DFT results

## low-density amorphous InGaZnO4 (5.53 g/cm³), O atom (bonded to 2 In and 1 Zn; 3.04 Å from the defect) (the higher in coupling of 2 such) at an O vacancy holding one H (charge +1; as H on metal; the missing O was bonded to 3 In and 1 Zn; nearest metals In at 1.8 Å, In at 2.5 Å, In at 2.8 Å, In at 2.9 Å and Zn at 3.0 Å)
LAK on r2SCAN geometries results
remark: such values missed their lab check; a learned potential made the glass
¹⁷O quadrupole coupling constant (C_Q): 5.32 MHz